According to HSEsol, monoclinic Mg4Se3Te (space group Cm, monoclinic) has a calculated E_g of 2.83 eV.
At the HSE06@PBE level, trigonal AlGa2P2As (space group P3m1, trigonal) shows a calculated E_g of 1.97 eV.
Measurements on unstrained AlN (hexagonal, P63mc) find a band gap of 5.9 eV (293 K). At the GW (G0W0@LDA) level, AlN (+2.4% axial strain along [11-20] at fixed cross-section) shows a calculated E_g of 5.53 eV.
Measurements on unstrained TiSrO3 (perovskite, Pm-3m) find a band gap of 3.3 eV. According to GW (G0W0@LDA), cubic perovskite TiSrO3 (uniaxial [110] strain of -1.2%) has a calculated E_g of 3.36 eV.
According to PBEsol+SOC, tetragonal Ni2CrMo (space group P4/mmm, tetragonal) (remark: doubtful) has a calculated E_g of 0.00 eV.
When unstrained SbI3 (R-3) is measured, the band gap is 2.2 eV. At the DFT (LDA) level, rhombohedral SbI3 (space group R-3) (+1% biaxial strain in the (0001) plane) shows a calculated E_g of 1.89 eV.
At the DFT (PBE) level, orthorhombic NiGe (space group Pnma) (-3% biaxial strain in the (010) plane) shows a calculated E_g of 0.00 eV.
Measurements on GaN (P63mc) find a band gap of 3.3 eV (wurtzite). At the HSEsol level, GaN shows a calculated E_g of 2.92 eV.
At the B3LYP level, SnGeC6 (space group P-42m) (at 6 GPa) shows a calculated E_g of 2.34 eV.
According to DFT (PBE), monoclinic WHfO4 (space group Pc, monoclinic) (+3% axial strain along [001] at fixed cross-section) has a calculated E_g of 0.00 eV.
According to DFT (PBEsol), trigonal SnSi3 (space group P3, trigonal) has a calculated E_g of 0.23 eV.
At the PW91 level, a freestanding sheet of GaInSe2 shows a calculated E_g of 1.49 eV.
At the DFT (PBEsol) level, hexagonal SnGaKO4 (space group P6_3, hexagonal) shows a calculated E_g of 2.28 eV.
As measured, unstrained SiO2 (phase not stated) has a band gap of 9.0 eV (300 K). According to HSE06@PBE, orthorhombic SiO2 (space group Ima2, orthorhombic) (uniaxial [100] strain of -2%) has a calculated E_g of 7.42 eV.
According to DFT (PBEsol), orthorhombic InAu3 (space group Pmmn, orthorhombic) has a calculated E_g of 0.00 eV.
According to DFT (PBEsol), rhombohedral ZnMg4O5 (space group R-3m, rhombohedral) (uniaxial [0001] strain of -1.5%) has a calculated E_g of 3.47 eV.